Relaxed structures from a DFT study of OH on S's site in free-standing monolayer WSSe (Janus 2H)

They can include metastable forms and reference structures, such as a clean host or a free molecule. Learned potentials proposed many of the starting structures, and made any amorphous part.

A slab (HOS35Se36W36, charge -1), relaxed in r2SCAN+rVV10:
109
Lattice="19.4011 0 0 -9.7005 16.8018 0 0 0 19" pbc="T T F"
Se 0.01 1.858 7.289
Se 16.179 1.877 7.424
Se -1.621 4.656 7.419
Se 1.631 4.658 7.418
Se -3.23 7.459 7.447
Se 0.003 7.469 7.436
Se -4.842 10.256 7.439
Se -1.614 10.269 7.45
Se 8.078 10.261 7.44
Se 11.318 10.254 7.432
Se -6.443 13.043 7.379
Se 9.69 13.049 7.383
Se 6.474 13.076 7.444
Se -8.094 15.899 7.418
Se 4.854 15.87 7.446
Se 8.105 15.871 7.423
Se 3.23 1.853 7.461
Se 6.458 1.862 7.469
Se 9.696 1.865 7.475
Se 12.939 1.868 7.462
Se 4.854 4.671 7.45
Se 8.082 4.661 7.47
Se 11.316 4.661 7.466
Se 14.55 4.664 7.451
Se 3.236 7.466 7.451
Se 6.467 7.468 7.458
Se 9.699 7.459 7.456
Se 12.937 7.459 7.452
Se 1.618 10.271 7.455
Se 4.85 10.27 7.455
Se -3.235 13.078 7.451
Se -0.001 13.074 7.463
Se 3.233 13.072 7.459
Se -4.881 15.884 7.469
Se -1.638 15.874 7.477
Se 1.61 15.872 7.468
W -8.066 13.992 9.01
W 16.19 0.012 9.122
W 0.026 0.088 9.106
W -1.542 2.765 9.074
W 1.548 2.781 9.081
W 14.575 2.8 9.145
W -3.223 5.585 9.138
W 0.003 5.584 9.116
W 3.227 5.591 9.141
W -4.845 8.396 9.145
W -1.613 8.393 9.141
W 1.616 8.395 9.145
W 11.319 8.397 9.144
W -6.466 11.205 9.117
W -3.235 11.2 9.142
W 6.473 11.207 9.143
W 9.7 11.207 9.115
W -4.885 13.983 9.13
W 4.861 14.006 9.146
W 8.118 14.007 9.118
W 3.141 0.007 9.204
W 6.441 0.007 9.173
W 9.693 -0.001 9.169
W 12.944 0.001 9.155
W 4.843 2.82 9.151
W 8.074 2.798 9.17
W 11.324 2.798 9.165
W 6.462 5.606 9.158
W 9.7 5.599 9.162
W 12.94 5.597 9.155
W 4.849 8.402 9.152
W 8.085 8.406 9.151
W 0 11.199 9.153
W 3.236 11.203 9.153
W -1.623 13.999 9.161
W 1.619 14.002 9.16
O 0.002 1.897 10.135
S 16.248 1.872 10.647
S -1.583 4.609 10.642
S 1.586 4.62 10.649
S -6.521 13.099 10.639
S 9.759 13.113 10.622
S 8.12 15.91 10.635
S 3.172 1.921 10.661
S 6.441 1.874 10.697
S 9.7 1.867 10.696
S 12.96 1.867 10.684
S 4.838 4.678 10.686
S 8.078 4.671 10.692
S 11.324 4.668 10.69
S 14.569 4.661 10.677
S 0 7.444 10.662
S -3.223 7.453 10.671
S 3.226 7.457 10.676
S 6.467 7.476 10.684
S 9.703 7.475 10.682
S 12.939 7.47 10.678
S -4.858 10.275 10.666
S -1.621 10.261 10.674
S 1.617 10.261 10.679
S 4.858 10.274 10.679
S 8.096 10.287 10.67
S 11.317 10.281 10.65
S -3.259 13.067 10.67
S -0.001 13.064 10.688
S 3.246 13.071 10.683
S 6.5 13.086 10.662
S -4.896 15.852 10.68
S -1.634 15.866 10.693
S 1.624 15.869 10.689
S 4.88 15.878 10.667
S -8.196 16.227 10.931
H 1.384 0.598 11.711

A slab (HOS35Se36W36, charge -1, net moment 2 μB), relaxed in r2SCAN+rVV10:
109
Lattice="19.4011 0 0 -9.7005 16.8018 0 0 0 19" pbc="T T F"
Se -0.002 1.868 7.613
Se 3.248 1.873 7.625
Se 16.151 1.874 7.625
Se -1.631 4.677 7.626
Se 1.629 4.676 7.627
Se -8.083 15.852 7.626
Se 8.082 15.853 7.627
Se 6.468 1.871 7.674
Se 9.7 1.868 7.676
Se 12.932 1.871 7.675
Se 4.857 4.671 7.669
Se 8.085 4.669 7.68
Se 11.314 4.669 7.681
Se 14.542 4.672 7.67
Se -3.239 7.466 7.675
Se -0.001 7.468 7.662
Se 3.237 7.466 7.674
Se 6.468 7.468 7.68
Se 9.7 7.468 7.685
Se 12.931 7.468 7.68
Se -4.853 10.267 7.677
Se -1.619 10.27 7.669
Se 1.617 10.27 7.669
Se 4.851 10.267 7.676
Se 8.084 10.266 7.68
Se 11.316 10.266 7.681
Se -6.471 13.065 7.675
Se -3.233 13.066 7.669
Se -0.001 13.068 7.671
Se 3.232 13.066 7.669
Se 6.469 13.065 7.675
Se 9.7 13.06 7.67
Se -4.85 15.868 7.663
Se -1.615 15.868 7.669
Se 1.613 15.868 7.669
Se 4.849 15.868 7.663
W 3.211 0.013 9.336
W 16.188 0.014 9.336
W 1.651 2.817 9.298
W 17.747 2.819 9.298
W -0.002 5.576 9.336
W 9.701 16.765 9.298
W 9.7 -0.002 9.369
W 4.831 2.798 9.36
W 8.086 2.803 9.373
W 11.313 2.803 9.374
W 14.568 2.799 9.36
W -3.224 5.585 9.36
W 3.223 5.585 9.359
W 6.466 5.6 9.374
W 9.7 5.598 9.379
W 12.933 5.601 9.374
W -1.612 8.402 9.362
W 1.61 8.402 9.361
W 4.853 8.402 9.373
W 8.08 8.402 9.379
W 11.319 8.402 9.379
W 14.546 8.402 9.374
W -3.233 11.202 9.368
W -0.001 11.197 9.366
W 3.231 11.202 9.368
W 6.467 11.198 9.373
W 9.7 11.202 9.374
W 12.932 11.198 9.374
W -8.093 14.019 9.36
W -4.847 14.005 9.362
W -1.621 14.003 9.366
W 1.619 14.003 9.366
W 4.845 14.006 9.362
W 8.092 14.018 9.36
W -3.236 16.796 9.362
W 3.234 16.796 9.362
O -0.002 1.868 10.42
S 3.196 1.865 10.873
S 6.454 1.864 10.887
S 9.699 1.863 10.899
S 12.945 1.865 10.887
S 16.203 1.865 10.874
S -1.598 4.635 10.872
S 1.596 4.634 10.871
S 4.839 4.661 10.889
S 8.079 4.665 10.904
S 11.32 4.665 10.904
S 14.56 4.661 10.889
S -0.001 7.444 10.874
S -3.226 7.458 10.887
S 3.224 7.458 10.886
S 6.462 7.465 10.903
S 9.699 7.468 10.906
S 12.937 7.466 10.904
S -4.848 10.27 10.899
S -1.616 10.264 10.893
S 1.614 10.264 10.893
S 4.846 10.269 10.899
S 8.083 10.272 10.904
S 11.316 10.272 10.904
S -6.472 13.08 10.887
S -3.236 13.071 10.894
S -0.001 13.068 10.891
S 3.234 13.071 10.894
S 6.47 13.08 10.887
S 9.7 13.081 10.889
S -8.102 15.902 10.873
S -4.872 15.88 10.874
S -1.621 15.868 10.894
S 1.619 15.868 10.894
S 4.87 15.88 10.874
S 8.101 15.903 10.872
H -0.003 1.868 11.387

A slab (HOS35Se36W36, charge -1, net moment 2 μB), relaxed in HSE06:
109
Lattice="19.3317 0 0 -9.6658 16.7417 0 0 0 19" pbc="T T F"
Se -0.023 1.876 7.644
Se 3.255 1.854 7.622
Se 16.074 1.868 7.633
Se -1.636 4.678 7.634
Se -8.035 15.788 7.624
Se 6.452 1.858 7.681
Se 9.666 1.86 7.684
Se 12.879 1.867 7.682
Se 1.605 4.638 7.661
Se 4.834 4.648 7.681
Se 8.053 4.651 7.69
Se 11.269 4.654 7.689
Se 14.481 4.661 7.678
Se -3.232 7.445 7.681
Se 0 7.44 7.671
Se 3.223 7.429 7.683
Se 6.443 7.439 7.691
Se 9.662 7.443 7.694
Se 12.881 7.446 7.689
Se -4.833 10.232 7.684
Se -1.609 10.23 7.678
Se 1.616 10.229 7.679
Se 4.837 10.229 7.687
Se 8.056 10.232 7.691
Se 11.276 10.233 7.69
Se -6.438 13.016 7.681
Se -3.213 13.015 7.675
Se 0.006 13.018 7.678
Se 3.226 13.018 7.679
Se 6.455 13.026 7.683
Se 9.669 13.022 7.68
Se -4.82 15.804 7.672
Se -1.601 15.807 7.675
Se 1.613 15.81 7.678
Se 4.834 15.812 7.672
Se 8.064 15.822 7.66
W 3.217 0.004 9.345
W 1.684 2.742 9.316
W 17.624 2.846 9.318
W -9.593 16.707 9.316
W 16.104 0.033 9.35
W 4.825 2.772 9.366
W 8.057 2.787 9.378
W 11.27 2.792 9.378
W 14.502 2.788 9.367
W -3.22 5.579 9.367
W -0.032 5.571 9.35
W 3.214 5.562 9.367
W 6.44 5.576 9.38
W 9.662 5.581 9.384
W 12.879 5.586 9.379
W -1.607 8.371 9.367
W 1.609 8.367 9.368
W 4.832 8.366 9.379
W 8.051 8.373 9.384
W 11.274 8.374 9.384
W 14.494 8.376 9.378
W -6.44 11.162 9.378
W -3.217 11.161 9.372
W 0.004 11.158 9.37
W 3.223 11.161 9.374
W 6.447 11.165 9.378
W 9.668 11.168 9.38
W -4.821 13.946 9.366
W -1.606 13.949 9.369
W 1.616 13.949 9.37
W -8.044 13.968 9.366
W 4.835 13.955 9.368
W 8.067 13.967 9.367
W -3.211 16.734 9.366
W 0.002 16.738 9.372
W 3.224 16.739 9.367
O -0.035 1.881 10.417
S 3.22 1.834 10.904
S 6.441 1.85 10.893
S 9.665 1.854 10.902
S 12.889 1.858 10.892
S 16.11 1.862 10.895
S -1.613 4.649 10.894
S 1.582 4.598 10.857
S 4.821 4.634 10.892
S 8.049 4.646 10.906
S 11.274 4.65 10.906
S 14.497 4.652 10.891
S -3.22 7.441 10.892
S -0.002 7.427 10.883
S 3.212 7.424 10.893
S 6.438 7.437 10.906
S 9.662 7.443 10.909
S 12.887 7.444 10.906
S -4.828 10.235 10.901
S -1.606 10.228 10.895
S 1.612 10.226 10.896
S 4.832 10.231 10.9
S 8.055 10.239 10.906
S 11.278 10.239 10.906
S -6.437 13.029 10.893
S -3.215 13.02 10.896
S 0.005 13.019 10.894
S 3.227 13.023 10.896
S 6.454 13.038 10.893
S 9.674 13.04 10.893
S -8.035 15.828 10.901
S -4.836 15.813 10.877
S -1.607 15.806 10.896
S 1.616 15.809 10.896
S 4.845 15.821 10.882
S 8.086 15.862 10.858
H -0.028 1.875 11.378

A slab (HOS35Se36W36, charge -1), relaxed in HSE06:
109
Lattice="19.3317 0 0 -9.6658 16.7417 0 0 0 19" pbc="T T F"
Se 0 1.885 7.47
Se -6.432 13.005 7.533
Se 6.432 13.005 7.534
Se 9.666 12.994 7.519
Se -8.03 15.779 7.459
Se 8.029 15.779 7.459
Se 3.182 1.891 7.589
Se 6.422 1.87 7.601
Se 9.666 1.865 7.601
Se 12.911 1.87 7.602
Se 16.15 1.891 7.59
Se -1.612 4.616 7.605
Se 1.612 4.617 7.604
Se 4.828 4.641 7.594
Se 8.052 4.642 7.6
Se 11.281 4.642 7.6
Se 14.504 4.641 7.595
Se -3.22 7.433 7.573
Se 0 7.439 7.562
Se 3.22 7.434 7.573
Se 6.441 7.425 7.583
Se 9.666 7.424 7.583
Se 12.891 7.425 7.584
Se -4.829 10.222 7.563
Se -1.61 10.232 7.566
Se 1.61 10.232 7.566
Se 4.829 10.222 7.563
Se 8.051 10.211 7.557
Se 11.281 10.211 7.556
Se -3.217 13.025 7.56
Se 0 13.029 7.57
Se 3.217 13.025 7.561
Se -4.831 15.823 7.554
Se -1.612 15.823 7.583
Se 1.612 15.823 7.583
Se 4.831 15.823 7.555
W 9.666 16.736 9.058
W -6.445 11.161 9.245
W 6.445 11.161 9.245
W 9.666 11.152 9.235
W 8.058 13.947 9.197
W 11.274 13.947 9.196
W -4.841 13.952 9.239
W 4.841 13.952 9.24
W -6.482 16.724 9.22
W 6.482 16.724 9.222
W 9.666 0 9.282
W -1.487 2.75 9.296
W 1.488 2.75 9.294
W 4.804 2.797 9.294
W 8.046 2.785 9.293
W 11.286 2.785 9.294
W 14.528 2.797 9.295
W 0 5.599 9.266
W 3.232 5.59 9.278
W 6.437 5.574 9.287
W 9.666 5.575 9.288
W 12.895 5.574 9.288
W 16.1 5.59 9.279
W -4.828 8.372 9.267
W -1.607 8.373 9.261
W 1.608 8.373 9.261
W 4.828 8.372 9.266
W 8.053 8.366 9.267
W 11.279 8.366 9.267
W -3.224 11.165 9.255
W 0 11.166 9.259
W 3.224 11.165 9.255
W -1.614 13.954 9.263
W 1.614 13.954 9.263
W -3.236 16.739 9.272
W 3.237 16.739 9.273
S 9.666 13.032 10.732
S -8.133 15.85 10.701
S 8.134 15.849 10.702
S 3.144 1.822 10.782
S 16.188 1.822 10.784
S 6.419 1.851 10.809
S 9.666 1.854 10.815
S 12.913 1.851 10.81
O 0 2.31 10.793
S 8.051 4.648 10.815
S 11.281 4.648 10.816
S -1.601 4.657 10.786
S 1.602 4.657 10.785
S 4.821 4.652 10.818
S 14.511 4.652 10.819
S 6.44 7.447 10.798
S 9.666 7.446 10.8
S 12.892 7.448 10.799
S -3.217 7.455 10.798
S 0 7.453 10.794
S 3.217 7.454 10.798
S -4.837 10.242 10.782
S -1.612 10.238 10.783
S 1.613 10.238 10.783
S 4.837 10.241 10.782
S 8.057 10.24 10.775
S 11.275 10.241 10.775
S -6.465 13.037 10.756
S -3.236 13.027 10.778
S 0 13.023 10.787
S 3.236 13.026 10.778
S 6.465 13.036 10.757
S -4.874 15.808 10.767
S -1.622 15.806 10.798
S 1.622 15.806 10.798
S 4.875 15.808 10.768
H 0.001 2.935 11.541

A slab (HOS35Se36W36, charge -1), relaxed in HSE06:
109
Lattice="19.3317 0 0 -9.6658 16.7417 0 0 0 19" pbc="T T F"
Se -0.02 1.873 7.649
Se 3.261 1.85 7.621
Se 16.07 1.873 7.635
Se -1.641 4.677 7.636
Se -8.027 15.784 7.622
Se 6.454 1.857 7.682
Se 9.664 1.86 7.685
Se 12.876 1.868 7.682
Se 1.598 4.633 7.664
Se 4.83 4.646 7.683
Se 8.05 4.651 7.691
Se 11.266 4.655 7.69
Se 14.476 4.664 7.679
Se -3.235 7.446 7.682
Se -0.001 7.439 7.672
Se 3.22 7.426 7.685
Se 6.441 7.439 7.693
Se 9.659 7.445 7.695
Se 12.878 7.448 7.69
Se -4.834 10.232 7.685
Se -1.609 10.229 7.68
Se 1.616 10.228 7.681
Se 4.836 10.229 7.689
Se 8.055 10.235 7.693
Se 11.274 10.235 7.691
Se -6.436 13.015 7.682
Se -3.212 13.014 7.677
Se 0.007 13.017 7.68
Se 3.227 13.019 7.681
Se 6.456 13.03 7.685
Se 9.668 13.026 7.683
Se -4.815 15.801 7.673
Se -1.6 15.806 7.677
Se 1.613 15.811 7.68
Se 4.833 15.813 7.672
Se 8.064 15.832 7.665
W 3.223 0 9.347
W 1.691 2.728 9.318
W 17.619 2.846 9.319
W -9.573 16.706 9.318
W 16.095 0.043 9.353
W 4.826 2.768 9.369
W 8.056 2.787 9.38
W 11.268 2.793 9.379
W 14.497 2.792 9.369
W -0.043 5.572 9.353
W 3.209 5.559 9.369
W 6.437 5.575 9.382
W 9.658 5.582 9.386
W 12.875 5.588 9.38
W 16.107 5.581 9.368
W -1.608 8.37 9.369
W 1.608 8.365 9.371
W 4.829 8.365 9.381
W 8.049 8.374 9.386
W 11.272 8.377 9.386
W 14.492 8.377 9.379
W -6.441 11.162 9.38
W -3.217 11.161 9.374
W 0.004 11.157 9.372
W 3.223 11.161 9.376
W 6.447 11.168 9.381
W 9.667 11.17 9.382
W -4.82 13.945 9.368
W -1.605 13.948 9.371
W 1.616 13.95 9.372
W -8.04 13.969 9.369
W 4.836 13.957 9.371
W 8.067 13.973 9.369
W -3.209 16.733 9.368
W 0.003 16.738 9.374
W 3.224 16.74 9.369
O -0.045 1.887 10.417
S 3.226 1.827 10.91
S 6.443 1.849 10.897
S 9.665 1.854 10.904
S 12.886 1.859 10.894
S 16.105 1.868 10.898
S -1.62 4.649 10.896
S 1.576 4.59 10.856
S 4.818 4.632 10.894
S 8.047 4.646 10.908
S 11.271 4.651 10.907
S 14.491 4.655 10.893
S -3.222 7.442 10.894
S -0.004 7.426 10.887
S 3.21 7.421 10.896
S 6.435 7.437 10.908
S 9.66 7.444 10.911
S 12.884 7.446 10.907
S -4.828 10.235 10.904
S -1.607 10.227 10.898
S 1.612 10.225 10.898
S 4.832 10.232 10.903
S 8.054 10.241 10.908
S 11.277 10.24 10.908
S -6.435 13.028 10.896
S -3.214 13.019 10.899
S 0.006 13.018 10.897
S 3.227 13.024 10.898
S 6.455 13.042 10.896
S 9.674 13.044 10.894
S -8.025 15.826 10.909
S -4.831 15.81 10.881
S -1.605 15.805 10.899
S 1.617 15.81 10.898
S 4.843 15.822 10.887
S 8.09 15.872 10.855
H -0.041 1.884 11.379

A slab (HOS35Se36W36, charge -2, net moment 1 μB), relaxed in r2SCAN+rVV10:
109
Lattice="19.4011 0 0 -9.7005 16.8018 0 0 0 19" pbc="T T F"
Se 0.001 1.844 7.366
Se 9.701 13.047 7.539
Se -8.057 15.838 7.474
Se 8.057 15.837 7.472
Se 3.18 1.923 7.622
Se 6.455 1.871 7.606
Se 9.701 1.869 7.617
Se 12.948 1.871 7.606
Se 16.223 1.922 7.623
Se -1.622 4.624 7.626
Se 1.624 4.626 7.624
Se 4.856 4.66 7.614
Se 8.086 4.659 7.618
Se 11.318 4.659 7.619
Se 14.547 4.659 7.615
Se 0 7.45 7.586
Se -3.228 7.457 7.589
Se 3.229 7.458 7.588
Se 6.468 7.455 7.605
Se 9.701 7.455 7.605
Se 12.935 7.455 7.606
Se -4.846 10.259 7.59
Se -1.615 10.264 7.592
Se 1.615 10.264 7.592
Se 4.847 10.259 7.589
Se 8.081 10.255 7.581
Se 11.322 10.254 7.581
Se -6.455 13.056 7.557
Se -3.229 13.072 7.584
Se 0 13.072 7.591
Se 3.229 13.071 7.584
Se 6.456 13.055 7.557
Se -4.851 15.886 7.574
Se -1.618 15.877 7.603
Se 1.619 15.877 7.602
Se 4.851 15.886 7.573
W -0.003 0.012 9.067
W 8.089 14.001 9.223
W 11.313 14.001 9.223
W -6.51 16.794 9.24
W 6.51 16.791 9.239
W 6.455 0.003 9.295
W 12.947 0.003 9.295
W -1.377 2.716 9.297
W 1.379 2.72 9.296
W 4.861 2.81 9.315
W 8.076 2.787 9.313
W 11.327 2.786 9.314
W 14.542 2.809 9.316
W 0.001 5.603 9.293
W 3.263 5.616 9.3
W 6.468 5.595 9.311
W 9.701 5.597 9.311
W 12.935 5.595 9.312
W 16.141 5.615 9.301
W -4.838 8.399 9.294
W -1.614 8.394 9.289
W 1.615 8.394 9.288
W 4.839 8.399 9.293
W 8.086 8.403 9.294
W 11.316 8.402 9.294
W -6.468 11.207 9.274
W -3.235 11.205 9.283
W 0 11.205 9.286
W 3.236 11.205 9.283
W 6.469 11.207 9.273
W 9.701 11.2 9.265
W -4.859 14.008 9.267
W -1.617 14.002 9.289
W 1.617 14.002 9.289
W 4.86 14.008 9.266
W 0 16.799 9.304
S -8.165 15.921 10.722
S 8.163 15.919 10.723
S 3.133 1.863 10.778
S 6.453 1.851 10.846
S 9.701 1.857 10.841
S 12.949 1.851 10.846
S 16.27 1.86 10.778
S -1.616 4.651 10.805
S 1.62 4.653 10.804
S 4.85 4.668 10.842
S 8.085 4.66 10.84
S 11.318 4.66 10.84
S 14.553 4.668 10.843
S -3.225 7.476 10.833
S 0.001 7.464 10.823
S 3.227 7.476 10.832
S 6.465 7.477 10.826
S 9.701 7.475 10.829
S 12.938 7.477 10.826
S -4.853 10.277 10.811
S -1.617 10.271 10.812
S 1.618 10.27 10.812
S 4.855 10.277 10.81
S 8.086 10.282 10.806
S 11.316 10.282 10.806
S -6.487 13.091 10.787
S -3.247 13.076 10.808
S 0 13.068 10.818
S 3.248 13.076 10.807
S 6.487 13.091 10.787
S 9.701 13.085 10.765
S -4.896 15.876 10.792
S -1.628 15.863 10.824
S 1.628 15.863 10.824
S 4.897 15.876 10.792
O 0.005 2.274 10.887
H 0.006 2.903 11.634

A slab (HOS35Se36W36, charge -2, net moment 1 μB), relaxed in r2SCAN+rVV10:
109
Lattice="19.4011 0 0 -9.7005 16.8018 0 0 0 19" pbc="T T F"
Se 0 1.87 7.319
Se 3.224 1.896 7.621
Se 6.463 1.87 7.641
Se 12.938 1.87 7.641
Se 16.178 1.897 7.621
Se -1.638 4.624 7.635
Se 1.638 4.623 7.635
Se 4.864 4.674 7.648
Se 14.537 4.674 7.647
Se 0.001 7.45 7.636
Se -3.233 7.462 7.64
Se 3.234 7.462 7.641
Se -6.472 13.07 7.642
Se 6.473 13.07 7.642
Se -8.12 15.87 7.623
Se -4.859 15.871 7.63
Se 4.861 15.871 7.63
Se 8.122 15.871 7.624
Se 9.701 1.871 7.665
Se 8.086 4.67 7.665
Se 11.315 4.67 7.665
Se 6.469 7.47 7.665
Se 9.701 7.467 7.667
Se 12.933 7.469 7.664
Se -4.851 10.264 7.661
Se -1.616 10.261 7.654
Se 1.617 10.261 7.653
Se 4.852 10.265 7.66
Se 8.083 10.265 7.668
Se 11.319 10.265 7.668
Se -3.237 13.067 7.654
Se 0 13.066 7.65
Se 3.237 13.067 7.654
Se 9.701 13.058 7.654
Se -1.62 15.87 7.656
Se 1.621 15.87 7.656
W 0.002 0.223 9.242
W -1.44 2.67 9.244
W 1.442 2.668 9.244
W 3.216 0.013 9.305
W 6.449 0.007 9.341
W 12.953 0.008 9.341
W 16.186 0.014 9.305
W 4.864 2.819 9.338
W 14.537 2.82 9.338
W 0 5.567 9.309
W 3.259 5.605 9.34
W 16.141 5.605 9.34
W -1.617 8.382 9.342
W 1.618 8.382 9.342
W 0.001 11.201 9.347
W -4.865 14.008 9.34
W -1.615 13.998 9.348
W 1.616 13.998 9.348
W 4.866 14.008 9.34
W 8.088 13.989 9.339
W 11.314 13.989 9.339
W 9.701 -0.002 9.351
W 8.069 2.794 9.356
W 11.333 2.794 9.356
W 6.466 5.601 9.359
W 9.701 5.603 9.363
W 12.935 5.601 9.359
W -4.835 8.395 9.354
W 4.836 8.396 9.354
W 8.085 8.397 9.364
W 11.317 8.397 9.364
W -6.461 11.215 9.356
W -3.232 11.197 9.351
W 3.234 11.197 9.351
W 6.461 11.216 9.356
W 9.701 11.201 9.359
O 0 1.871 10.697
S 3.153 1.883 10.816
S 16.249 1.884 10.815
S -1.593 4.568 10.805
S 1.593 4.567 10.804
S -8.145 15.939 10.811
S 8.147 15.94 10.81
S 6.447 1.861 10.882
S 9.701 1.864 10.879
S 12.955 1.861 10.882
S 4.848 4.664 10.881
S 8.082 4.661 10.886
S 11.32 4.661 10.886
S 14.553 4.665 10.882
S 0 7.422 10.856
S -3.219 7.453 10.885
S 3.22 7.453 10.885
S 6.458 7.47 10.886
S 9.701 7.467 10.893
S 12.943 7.47 10.886
S -4.846 10.268 10.881
S -1.612 10.254 10.872
S 1.613 10.254 10.872
S 4.846 10.268 10.882
S 8.078 10.274 10.885
S 11.324 10.273 10.885
S -6.472 13.088 10.882
S -3.241 13.074 10.871
S 0 13.066 10.877
S 3.242 13.074 10.871
S 6.473 13.088 10.882
S 9.701 13.077 10.875
S -4.885 15.886 10.857
S -1.629 15.87 10.87
S 1.63 15.87 10.87
S 4.886 15.887 10.857
H 0 1.876 11.681

A slab (HOS35Se36W36, charge -2, net moment 1 μB), relaxed in r2SCAN+rVV10:
109
Lattice="19.4011 0 0 -9.7005 16.8018 0 0 0 19" pbc="T T F"
Se 0.009 1.853 7.276
Se 3.231 1.852 7.448
Se 16.177 1.875 7.414
Se -1.623 4.652 7.408
Se 1.631 4.657 7.407
Se 4.853 4.67 7.437
Se 14.546 4.664 7.446
Se -3.233 7.458 7.441
Se 0.001 7.467 7.43
Se 3.235 7.466 7.443
Se 9.698 7.46 7.448
Se 12.935 7.46 7.444
Se -4.845 10.256 7.429
Se -1.616 10.269 7.443
Se 1.616 10.27 7.445
Se 4.847 10.271 7.447
Se 8.077 10.26 7.429
Se 11.317 10.255 7.424
Se -6.448 13.045 7.366
Se 9.691 13.049 7.369
Se -3.237 13.079 7.443
Se 3.231 13.072 7.45
Se 6.472 13.075 7.434
Se -8.098 15.892 7.383
Se 4.851 15.867 7.432
Se 8.105 15.872 7.415
Se 6.459 1.861 7.46
Se 9.696 1.864 7.468
Se 12.937 1.866 7.455
Se 8.083 4.661 7.463
Se 11.315 4.66 7.457
Se 6.468 7.468 7.451
Se -0.004 13.073 7.454
Se -4.887 15.888 7.462
Se -1.639 15.871 7.464
Se 1.609 15.871 7.46
W -8.069 14.002 8.994
W 16.179 0.01 9.111
W 0.047 0.077 9.093
W -1.543 2.762 9.061
W 1.548 2.777 9.068
W 4.844 2.822 9.137
W 14.575 2.796 9.135
W -3.218 5.581 9.13
W -0.001 5.577 9.104
W 3.23 5.588 9.128
W 6.454 5.603 9.148
W 12.933 5.599 9.146
W -4.849 8.399 9.135
W -1.615 8.393 9.132
W 1.615 8.397 9.134
W 4.849 8.401 9.142
W 8.087 8.408 9.14
W 11.318 8.396 9.135
W -6.465 11.208 9.105
W -3.243 11.201 9.133
W 0.001 11.2 9.143
W 3.229 11.202 9.143
W 6.477 11.207 9.132
W 9.696 11.21 9.103
W -4.891 13.982 9.116
W -1.624 14.002 9.149
W 4.86 14.008 9.134
W 8.12 14.004 9.103
W 3.246 16.799 9.143
W 3.112 0 9.187
W 6.45 0.006 9.162
W 8.073 2.796 9.159
W 11.323 2.799 9.156
W 9.704 5.601 9.152
W 1.617 13.999 9.151
W -0.013 16.796 9.158
O 0.001 1.89 10.114
S 3.171 1.917 10.644
S 16.247 1.869 10.634
S -1.583 4.603 10.631
S 1.587 4.618 10.633
S -0.001 7.44 10.648
S 11.315 10.284 10.636
S -6.526 13.102 10.626
S 6.5 13.087 10.647
S 9.759 13.116 10.609
S 8.122 15.91 10.614
S 6.439 1.873 10.682
S 9.699 1.864 10.683
S 12.96 1.864 10.67
S 4.834 4.676 10.675
S 8.077 4.671 10.677
S 11.322 4.667 10.68
S 14.567 4.66 10.663
S -3.226 7.453 10.658
S 3.225 7.456 10.661
S 6.467 7.476 10.67
S 9.702 7.475 10.671
S 12.938 7.47 10.667
S -4.863 10.276 10.656
S -1.623 10.262 10.66
S 1.615 10.261 10.668
S 4.856 10.275 10.665
S 8.097 10.288 10.659
S -3.264 13.07 10.656
S -0.005 13.063 10.675
S 3.246 13.07 10.67
S -4.906 15.858 10.657
S -1.635 15.864 10.683
S 1.623 15.869 10.675
S 4.877 15.875 10.657
S -8.198 16.221 10.93
H 1.392 0.587 11.724

A slab (HOS35Se36W36, charge -2, net moment 3 μB), relaxed in r2SCAN+rVV10:
109
Lattice="19.4011 0 0 -9.7005 16.8018 0 0 0 19" pbc="T T F"
Se 0 1.835 7.596
Se 3.216 1.876 7.643
Se 16.185 1.876 7.643
Se -1.631 4.699 7.595
Se 1.631 4.698 7.596
Se -8.078 15.845 7.612
Se 8.078 15.845 7.612
Se 6.461 1.87 7.671
Se 9.701 1.871 7.683
Se 12.94 1.87 7.671
Se 4.852 4.666 7.669
Se 8.082 4.669 7.684
Se 11.319 4.669 7.683
Se 14.549 4.666 7.669
Se -3.237 7.471 7.673
Se 0 7.482 7.659
Se 3.237 7.471 7.672
Se 6.469 7.465 7.686
Se 9.701 7.461 7.686
Se 12.932 7.465 7.685
Se -4.851 10.268 7.678
Se -1.619 10.28 7.667
Se 1.62 10.28 7.666
Se 4.852 10.268 7.678
Se 8.084 10.262 7.681
Se 11.317 10.262 7.681
Se 9.701 13.049 7.671
Se -6.474 13.059 7.676
Se -3.235 13.072 7.676
Se 0 13.072 7.671
Se 3.235 13.072 7.676
Se 6.475 13.059 7.677
Se -4.854 15.871 7.663
Se -1.617 15.874 7.672
Se 1.617 15.874 7.672
Se 4.855 15.87 7.662
W -1.575 2.88 9.286
W 1.575 2.878 9.286
W -0.001 5.574 9.323
W 9.701 16.714 9.3
W -6.503 16.786 9.338
W 6.503 16.785 9.338
W 6.46 0 9.364
W 12.942 0 9.364
W 4.837 2.804 9.358
W 8.074 2.803 9.375
W 11.327 2.803 9.375
W 14.564 2.804 9.357
W -3.211 5.586 9.355
W 3.211 5.587 9.355
W 6.459 5.594 9.376
W 9.701 5.594 9.382
W 12.942 5.594 9.376
W -4.845 8.406 9.376
W -1.617 8.415 9.359
W 1.618 8.415 9.359
W 4.845 8.406 9.376
W 8.089 8.403 9.382
W 11.312 8.403 9.382
W -3.233 11.201 9.37
W 0 11.202 9.366
W 3.233 11.201 9.37
W 6.469 11.191 9.376
W 9.7 11.186 9.376
W 12.933 11.191 9.376
W -8.088 14.023 9.361
W -4.858 14.011 9.366
W -1.613 14.011 9.368
W 1.613 14.011 9.368
W 4.858 14.012 9.365
W 8.089 14.023 9.361
W 0 16.797 9.372
O -0.001 1.791 10.437
S 3.152 1.882 10.838
S 16.25 1.882 10.837
S 6.445 1.866 10.892
S 9.701 1.865 10.897
S 12.957 1.866 10.892
S -1.583 4.662 10.891
S 1.583 4.661 10.889
S 4.829 4.66 10.889
S 8.076 4.663 10.906
S 11.325 4.663 10.906
S 14.573 4.66 10.888
S 0 7.449 10.863
S -3.22 7.458 10.886
S 3.22 7.459 10.886
S 6.461 7.465 10.902
S 9.701 7.461 10.91
S 12.941 7.465 10.902
S -4.845 10.27 10.902
S -1.614 10.271 10.896
S 1.615 10.271 10.896
S 4.845 10.27 10.902
S 8.084 10.268 10.908
S 11.318 10.268 10.908
S -6.475 13.075 10.89
S -3.236 13.076 10.892
S 0 13.07 10.895
S 3.237 13.076 10.892
S 6.475 13.075 10.889
S 9.701 13.071 10.887
S -8.099 15.891 10.889
S -4.874 15.882 10.878
S -1.623 15.873 10.896
S 1.624 15.874 10.895
S 4.875 15.882 10.878
S 8.1 15.891 10.889
H 0.001 1.755 11.405
